Simulation summary

When AlAu6Y2 (C2/m, monoclinic) is calculated with LDA (VWN), the density of states within about 0.2 eV of the Fermi level is 0.387 states/eV per atom.

When FeRhPt (P4/nmm) is calculated with r²SCAN, the density of states within about 0.2 eV of the Fermi level is 0.957 states/eV per atom, the spin polarisation near the Fermi level is -7.52 % and the largest spin moment on one atom is 3.169 μB.

We ran r²SCAN on LaYNi2Ge4 (Amm2) (+0.75% biaxial strain in the (001) plane) and found that its density of states within about 0.2 eV of the Fermi level is 0.426 states/eV per atom, its energy relative to the unstrained cell is 0.827 meV/atom and its mean in-plane stress, positive in tension is 1.044 GPa.

We ran r²SCAN on Cr2B (I4/mcm) and found that its density of states within about 0.2 eV of the Fermi level is 0.746 states/eV per atom.